compound  theory  remark  migration barrier of the pair of substitutional Mg and a vacancy on Mo sites [eV]
diffusion of Mg in bulk bcc Mo  PBEsol  the same calculation in r2SCAN missed its lab check  1.31